{"compound": "HfPd8Al2", "space_group": "Immm", "system": "(001) surface, 12.2 Å film", "method": "MS-B86bl", "computed energy band gap [eV]": 0.0}